TiMo₃As₄ in No. 6 was studied in DFT-r2SCAN, where its elastic constant (C11) equals 233 GPa, its elastic constant (C12) equals 103 GPa, its elastic constant (C13) equals 145 GPa, its elastic constant (C22) equals 214 GPa, its elastic constant (C23) equals 110 GPa and its elastic constant (C33) equals 289 GPa.